Compound  Space group  Case  Method  Remark  Result
Ti3W3Au2  #155  -  PBEsol+DMFT  -  largest lasting moment of a d shell in the paramagnet 0.137 μB; largest instantaneous moment of a d shell 1.602 μB
SrCa3Au4P4  C2/m  -  r²SCAN  -  energy of formation -1.02 eV/atom
SrCa2TeSe2  #8  -  optB86b-vdW  doubtful: it includes the strain energy of another functional's geometry  energy of formation -1.97 eV/atom
wolframite-type magnesium molybdate  -  -  PBEsol  -  bulk modulus 137 GPa
TiRuAl2  #216  -  LDA  -  mean electron mass 0.41 m_e
Ca2Zn4Al3Ga  #21  -  PET-OMAD-S (machine-learned potential)  -  energy of formation -0.31 eV/atom
TiPt2S2Se4  #156  at 4 GPa  rVV10  -  density of states within about 0.2 eV of the Fermi level 0.306 states/eV per atom
PSeBr  #160  -  HSE06+D3(BJ)  -  calculated band gap 1.25 eV
Ca2Zn3Se4Te  #44  -  r²SCAN  -  mean electron mass 0.20 m_e
RbPN2  Fd-3m  -  GAM  without LO-TO splitting  top optical phonon 1249 cm-1
Heusler HfCo2Ga  -  -1% uniaxial strain along [111]  revTPSS  -  density of states within about 0.2 eV of the Fermi level 0.350 states/eV per atom; mean Fermi velocity 3.978 10⁵ m/s; spin polarisation near the Fermi level 91.84 %; largest spin moment on one atom 0.610 μB
Ru2NiAl3  #65  -  r²SCAN  -  lattice constant a 4.107 Å; lattice constant b 12.36 Å; lattice constant c 3.022 Å; density 7.399 g/cm³; mean distance to the nearest neighbour 2.523 Å